{"formula": "CdGa4As4S", "sg": "R3m, no. 160", "case": "hole transport", "xc": "r2SCAN + SOC", "remark": "The undoped crystal's own electrons and holes change the coefficient by 10 μV/K or more up to 10¹⁸ per cm³ at 900 K, and the second set's often at heavier doping and lower temperature too. Those values hang on the gap, and on giving electrons and holes the same relaxation time. r2SCAN usually makes a gap too narrow. HSE06 gives these bands a gap of 1.17 eV", "Seebeck coefficient at 600 K (doping 1e+21 per cm³) [μV/K]": 68}
{"formula": "Bi2Te2Se/HfNBr heterobilayer", "xc": "r2SCAN+rVV10", "interface dipole [eV]": 0.085}
{"formula": "RbOsO4F", "sg": "C2/m, no. 12", "xc": "DFT (r2SCAN)", "quadrupole coupling size (Os) [MHz]": 187, "highest NQR line (Os) [MHz]": 96.0}
{"formula": "Sc5InSi2", "sg": "I4/mcm", "xc": "DFT (r2SCAN)", "Curie Weiss temperature [K]": 19}
{"formula": "Nb3Be/a-SiO2 gate stack", "xc": "DFT (r2SCAN)", "remark": "a learned potential made the glass", "unrelaxed work of separation [J/m²]": 2.112}
{"formula": "Zr-Au-In-Ga compound ZrAuInGa", "sg": "Pmmm, no. 47", "xc": "DFT (r2SCAN)", "quadrupole coupling size (Au) [MHz]": 225, "highest NQR line (Au) [MHz]": 112}
{"formula": "Ca2Pt2Sn3", "sg": "C2/m", "xc": "DFT (r2SCAN)", "field gradient Vzz (Pt) [×10²¹ V/m²]": 9.34, "field gradient's asymmetry (Pt)": 0.16}
{"formula": "calcium platinum zinc germanide (Ca2PtZn3Ge4)", "sg": "P-4m2, no. 115", "xc": "DFT (r2SCAN)", "field gradient Vzz (Pt) [×10²¹ V/m²]": -5.25, "field gradient's asymmetry (Pt)": 0.00}
{"formula": "strontium silver phosphide (SrAgP)", "sg": "P63/mmc, no. 194", "case": "Ag_i", "xc": "DD-RSH-CAM", "transition level above valence band (+1/0) [eV]": 0.27, "transition level below conduction band (+1/0) [eV]": 0.58, "transition level above valence band (0/-1) [eV]": 0.29, "transition level below conduction band (0/-1) [eV]": 0.56}
{"formula": "lanthanum oxide (LaO)", "sg": "I-43m, no. 217", "xc": "r2SCAN+rVV10", "plasma frequency [eV]": 1.41, "rms Fermi velocity [×10⁵ m/s]": 2.33, "resistivity times mean free path [×10⁻¹⁶ Ω m²]": 59.0}
{"formula": "Nb-Mn-Fe compound Nb5Mn4Fe", "sg": "P4/mmm, no. 123", "xc": "r2SCAN + SOC", "orbital moments (spins along a, Fe) [μB]": 0.032}
{"formula": "CaBi2Ta2O9", "sg": "Cmc21", "xc": "hybrid DFT (HSE06)", "computed least direct gap [eV]": 4.29}
{"formula": "HgHfGeO5", "sg": "C2/c", "xc": "DFT (r2SCAN)", "quadrupole coupling size (Hf) [MHz]": 443, "highest NQR line (Hf) [MHz]": 87.4}
{"formula": "VOBr", "sg": "Pmmn, no. 59", "xc": "r2SCAN + SOC", "orbital moments (spins along [1 0.95 0], V) [μB]": -0.026, "orbital moments (spins along [1 −0.87 0], V) [μB]": -0.026}
{"formula": "Ti-Cu-Au compound TiCuAu2", "sg": "Pmmm, no. 47", "xc": "DFT (r2SCAN)", "net magnetic moment [μB/atom]": 0.0}
{"formula": "a-Sb15S85 (at.%)", "xc": "DFT (r2SCAN)", "static dielectric constant": 7.296}